First-principles data

Pb$_3$ZrTi$_2$O$_9$ (space group Cm) ((001)-plane biaxial strain: +1%, cell clamped out of plane) was studied in PBEsol, where its hole mass (harmonic mean over directions) equals 0.565 m_e, its energy relative to the unstrained cell equals 1.638 meV/atom and its mean in-plane stress, positive in tension equals 2.398 GPa. SnGeSi$_2$O$_8$ (space group Cmm2) (-0.8% equibiaxial strain in (100)) was studied in PBEsol+D3, where its hole mass (harmonic mean over directions) equals 1.381 m_e. Within LDA, ordered ZnS$_{0.5}$Te$_{0.5}$ (space group P$\bar{4}$m2) is found to have a hole mass (harmonic mean over directions) of 0.193 m_e. MoSSe (space group P-6m2) (+2% biaxial strain in the (0001) plane) was studied in GLLB-SC, where its hole mass (harmonic mean over directions) equals 0.701 m_e. LuSi$_2$NbO$_8$ (space group I$\bar{4}$m2) was studied in PBE, where its hole mass (harmonic mean over directions) equals 3.084 m_e. Within PBEsol, GaP (gallium monophosphide) (space group R$\bar{3}$m) (-0.5% equibiaxial strain in (11$\bar{2}$0)) is found to have a hole mass (harmonic mean over directions) of 0.221 m_e, an energy relative to the unstrained cell of 0.579 meV/atom and a mean in-plane stress, positive in tension of -0.923 GPa. Experimentally, unstrained GaP (F-43m) has a hole mass of 0.5 m_e (mean value). Within PBE, YGa$_5$N$_6$ (space group P3m1) is found to have a hole mass (harmonic mean over directions) of 0.619 m_e. Li$_5$PS$_4$Cl$_2$ (space group Amm2) was studied in LDA, where its hole mass (harmonic mean over directions) equals 1.344 m_e. Within r2SCAN+D4, a two-dimensional crystal of InS (indium(II) sulfide) (-1.6% in-plane uniaxial strain perpendicular to the shortest lattice vector) (remark: doubtful) is found to have a hole mass (harmonic mean over directions) of 3.810 m_e. GeSi3O8 (space group C2/m) (at 2 GPa) was studied in PBEsol, where its hole mass (harmonic mean over directions) equals 1.237 m_e. Within PBEsol, K$_3$TiF$_7$ (space group P4/mbm) (remark: doubtful) is found to have a hole mass (harmonic mean over directions) of 6.438 m_e. Within LDA, ordered Mg$_{0.25}$Zn$_{0.75}$O (space group Cc) (-3% equibiaxial strain in (001)) is found to have a hole mass (harmonic mean over directions) of 0.710 m_e, an energy relative to the unstrained cell of 9.541 meV/atom and a mean in-plane stress, positive in tension of -4.333 GPa. Within PBEsol, InBAl$_2$As$_4$ (space group Pm) (uniaxial strain ε = -2.4% along [100]) is found to have a hole mass (harmonic mean over directions) of 0.174 m_e. Ge2SiN4 (space group Cc) (+3.6% shear strain between [100] and [010]) was studied in PBE (remark: doubtful), where its hole mass (harmonic mean over directions) equals 1.399 m_e. Within r2SCAN, Nb$_2$SnO$_6$ (space group P$\bar{3}$m1) (under 6 GPa) is found to have a hole mass (harmonic mean over directions) of 1.428 m_e. Within PBE+D2, ScSbSe$_2$Te (space group R3m) is found to have a hole mass (harmonic mean over directions) of 0.562 m_e. ordered Ge$_{0.1}$Si$_{0.9}$ (space group I$\bar{4}$m2) (uniaxial strain ε = -0.8% along [100]) was studied in PBE, where its hole mass (harmonic mean over directions) equals 0.207 m_e. TiSiN$_2$O (space group Cc) was studied in r2SCAN (remark: doubtful), where its hole mass (harmonic mean over directions) equals 2.545 m_e. Within LDA, ScInAl2O6 (space group P-3m1) is found to have a hole mass (harmonic mean over directions) of 1.561 m_e. AlGaAsP (space group Pmm2) was studied in r2SCAN, where its hole mass (harmonic mean over directions) equals 0.246 m_e. Cs$_2$SnCl$_6$ (cesium chlorostannate) (space group Fm$\bar{3}$m) (under 1 GPa) was studied in PBEsol (remark: doubtful), where its hole mass (harmonic mean over directions) equals 1.430 m_e. double perovskite Cs$_2$AgInF$_6$ (space group Fm$\bar{3}$m) (uniaxial strain ε = +3% along [001]) was studied in PBE (remark: doubtful), where its hole mass (harmonic mean over directions) equals 1.873 m_e. ordered Sn$_{0.25}$Ge$_{0.75}$S (space group Pm) was studied in LDA, where its hole mass (harmonic mean over directions) equals 0.432 m_e. Within PBE, LaYBr$_3$Cl$_3$ (space group P$\bar{6}$) ((0001)-plane biaxial strain: +2.25%, cell clamped out of plane) (remark: doubtful) is found to have a hole mass (harmonic mean over directions) of 1.085 m_e.